Computed values

CHGNet 0.3.0+D3(BJ) (machine-learned potential) run on triclinic C8H5ClN4 [P-1, #2], +0.5% (001) biaxial strain finished: energy relative to the unstrained structure = 0.696 meV per atom, direction-averaged in-plane stress σip (positive for tension) = 0.145 GPa
DFT-HSE06 run on orthorhombic BaCaMg4As4 [Cmmm, #65] finished: theoretical band gap = 1.00 eV
DFT-PBEsol run on orthorhombic Nb3VO8 [Pmmm, #47], -2.4% uniaxial strain parallel to [100] finished: magnetic moment per atom = 0.17 μB/atom
DFT-PBEsol run on monoclinic Na2YSbO4 [P2/m, #10] finished: frequency of the lowest Γ-point optical mode (negative values denote imaginary frequencies) = -153.4 cm^-1, orientationally averaged electronic relative permittivity εr,∞ = 4.804, isotropically averaged refractive index n(λ → ∞) = 2.192
DFT-r2SCAN run on Hf2Pt2GaBi [Fdd2] finished: volume = 21.0 Å^3/atom
r2SCAN+rVV10 run on trigonal PbSnSeTe [P3m1, #156] finished: volume = 37.0 Å^3/atom
DFT-PBEsol run on tetragonal ordered InSb0.2As0.8 [I4/mmm, #139] finished: volume = 23.6 Å^3/atom
rev-vdW-DF2 run on WMoS2Se2 [R3m] finished: formation energy = -0.82 eV/atom